DFT results

formula; space group; theory; result
LaGdO₂Te; I4mm; r2SCAN meta-GGA; "Gd quadrupolar coupling constant C_Q (absolute value) 550 MHz; max. NQR freq. (Gd) 275 MHz; O-site V_zz -1.14 ×10²¹ V/m²; EFG asymmetry parameter η at the O site 0.03; O quadrupolar coupling constant C_Q (absolute value) 0.703 MHz; max. NQR freq. (O) 0.211 MHz"
TiV2Al3; Cmmm; r2SCAN meta-GGA; "V quadrupolar coupling constant C_Q (absolute value) 2.65 MHz; max. NQR freq. (V) 0.560 MHz"
RbBaScSi3O9; P21/c; r2SCAN meta-GGA; "Ba quadrupolar coupling constant C_Q (absolute value) 99.7 MHz; max. NQR freq. (Ba) 51.1 MHz; Sc-site V_zz -1.11 ×10²¹ V/m²; EFG asymmetry parameter η at the Sc site 0.16; Sc quadrupolar coupling constant C_Q (absolute value) 5.89 MHz; max. NQR freq. (Sc) 1.26 MHz"
Mg₃MnI₈; R3̄m; r2SCAN+U+rVV10; "Mn quadrupolar coupling constant C_Q (absolute value) 0.216 MHz; max. NQR freq. (Mn) 0.063 MHz"